{"formula": "low-density amorphous structure of InGaZnO4 at 5.24 grams per cubic centimetre", "case": "O atom (bonded to 2 Ga and 1 Zn; 3.83 Å from the defect) at interstitial H (charge -1; as H on metal; nearest metals Zn at 1.6 Å, Zn at 1.8 Å, Zn at 3.3 Å, Ga at 3.4 Å and Ga at 3.7 Å)", "xc": "LAK on r2SCAN geometries", "remark": "such values missed their lab check; a learned potential made the glass; usually not the lowest form at this charge", "C_Q(¹⁷O) [MHz]": 4.08}